r2SCAN on HSE06 geometries predicts that the Ag_Zn–F_O center in B4 zinc oxide (charge +1, spin 1/2, about Cs symmetry, nucleus: Zn with 4 O at 1.96 to 1.98 Å, 3.53 Å from the atom with the most spin) has a ⁶⁷Zn electric quadrupole coupling e²qQ/h of 3.13 MHz and a ∫(ρ↑ − ρ↓) dV over the atom's Voronoi cell of 0.008 electrons.